1. GeNbTe6 in Pm, no. 6: r2SCAN+D4 E_form -0.1 eV/atom
2. PtLa3Si3 in Imm2, no. 44: r2SCAN+rVV10 mean atomic volume 24 Å³/atom
3. CaMgS2 in R-3m: r2SCAN+rVV10 E_form -2.1 eV/atom
4. FeB-type TiB: r²SCAN r2SCAN-calculated adsorption energy E_ads for CO -3.863 eV
5. Ag16BiGa7Al8S32 in I-4: r2SCANh magnetic moment 0.0 μB/atom
6. CoFe8 in I4/mmm, no. 139: r2SCAN+rVV10 E_form -0.1 eV/atom
7. Ga2Co3Ta in P-3m1, no. 164: r²SCAN highest magnetic moment on any atom 0.91 Bohr magnetons, magnetization 0.32 T, magnitude of the spin polarization at the Fermi level 45 %, energy gain of the FM state over the most stable alternative spin configuration 48 meV per magnetic atom
8. In2YBa in P4/mmm, no. 123: r2SCAN+rVV10 magnetic moment 0.0 μB/atom